| Compound | Symmetry | Functional | Remark | Formation energy per atom [eV/atom] |
|---|---|---|---|---|
| TaW2Si6 | C2/m | LDA | doubtful: it includes the strain energy of another functional's geometry | -0.5 |